DFT results

isolated W adatom on clean m-ZrO2(-111), no reaction with the surface by rev-vdW-DF2 (remark: the same calculation in r2SCAN+rVV10 missed its lab check; rests on an intact structure that is metastable against reacting with the surface) => E_bind vs. free atom (> 0 if bound) 3.09 eV